an isolated P adatom on the clean (010) surface of NiSi (space group Pnma, shortest axis b) was studied in r2SCAN+rVV10 (remark: probably depends on the cell's size; the thin slab distorts; the surface is metastable, as it has a lower form), where its adatom–Si bond length (shortest) at the lowest-barrier diffusion transition state equals 2.23 angstrom, its transition-state height above the clean surface's topmost atom, for the lowest-barrier hop equals 1.62 angstrom, its Bader charge in the transition state (TS) of the easiest hop equals -1.13 e and its adatom local spin magnetic moment, magnitude, by Hirshfeld analysis at the saddle of the minimum-barrier hop equals 0.00 Bohr magnetons.